Calculated properties

At the r²SCAN+rVV10 level, Cl14FeZr6 (Cmce) (at 600 K) shows a lattice thermal conductivity along the a axis of 0.83 W/m-K, a b-direction phonon thermal conductivity k_ph of 0.71 W/m-K and a lattice thermal conductivity κ_l in the c direction of 0.92 W/m-K.
At the r2SCAN level, NbO6Sr2Yb (P2_1/c) (at 300 K) shows a lattice thermal conductivity along the a axis of 3.1 W/m-K, a b-direction phonon thermal conductivity k_ph of 2.9 W/m-K and a lattice thermal conductivity κ_l in the c direction of 3.1 W/m-K.